First-principles data

amorphous HfO₂ with 6.7 OH per 100 Å² of surface, reaction [C7H17NO2Si]H* + Hf(NMe2)4 → [C7H17NO2Si]Hf(NMe2)3* + HNMe2 (Hf(NMe2)4 = tetrakis(dimethylamido)hafnium) at a full inhibitor layer of (3-aminopropyl)triethoxysilane (bound by APTES + H* → SiC7H18NO2* + C2H6O; 1.7 per nm²), 1.19 nm² slab cell, gas phase at 10 Pa | transition-state theory on rev-vdW-DF2//r²SCAN+rVV10 (remark: not checked against measurements; one patch of a glass that a learned potential made; with estimated vibrations) | Arrhenius activation energy of the reaction from the adsorbed state (250 °C) 0.61 eV | log10 of the rate constant of the reaction from the adsorbed state in s⁻¹ (250 °C) 6.1 | log10 of the reaction probability per collision (250 °C) -7.5
bare (111) face of copper, reaction HfCp2Me2 → HfC11H13* + CH3* (HfCp2Me2 = bis(cyclopentadienyl)dimethylhafnium) at a full inhibitor layer of butanethiol (bound by BuSH → C4H9S* + ½ H2; 6.1 per nm²), less one molecule per cell,, 1.48 nm² slab cell, gas phase at 10 Pa | transition-state theory on rev-vdW-DF2//r²SCAN+rVV10 (remark: not checked against measurements; a surface atom is drawn up, over an unknown barrier; from a constrained structure, not a true saddle; the final products' energy is unknown; the inhibitors move aside, over an unknown barrier; with estimated vibrations) | log10 of the net rate per site in s⁻¹, ignoring competing reactions (150 °C) -61.9 | log10 of the net rate per site in s⁻¹, ignoring competing reactions (250 °C) -50.4 | log10 of the net rate per site in s⁻¹, ignoring competing reactions (350 °C) -42.6